First-principles data

YNi2B2C (I4/mmm), (100)-oriented surface, 3.5-Å-thick slab | r²SCAN | workfunction 4.29 eV
PtNi6 (R-3m), (11-20)-oriented surface, 6.4-Å-thick slab | GGA-PBEsol | workfunction 4.80 eV
Hf4InC2Sb (P-6m2), (11-20)-oriented surface, 5.0-Å-thick slab | r2SCAN+SOC | workfunction 3.83 eV
SbSe (C2/m), sheet, 3 layers | r2SCAN+D3(BJ) | workfunction 4.79 eV
Au5Cu (Amm2), (010)-oriented surface, 8.5-Å-thick slab | r²SCAN | workfunction 5.00 eV
FeRh2In (Fm-3m), (110)-oriented surface, 4.4-Å-thick slab | HSE | workfunction 4.44 eV
LaIr2PdAl4 (R-3m), (10-10)-oriented surface, 4.9-Å-thick slab | r²SCAN | workfunction 3.75 eV
Ca4Rh2Zn3 (C2/m), (100) surface, 14.5 Å film | r²SCAN | workfunction 2.50 eV
inverse Heusler Mn2CoSb, (110)-oriented surface, 4.2-Å-thick slab | HSE03 | workfunction 3.92 eV
Cs2TcBr4I2 (I4/mmm), (100)-oriented surface, 11.7-Å-thick slab | rev-vdW-DF2 | workfunction 5.46 eV
PdGeS3, Au-on-Pd substitution (Au(Pd)) in a sheet, 1 out of 4 | HSE03 (remark: doubtful) | workfunction 5.12 eV
IrTe5 (C2/m), (010)-oriented surface, 10.2-Å-thick slab | r2SCAN+SOC | workfunction 4.83 eV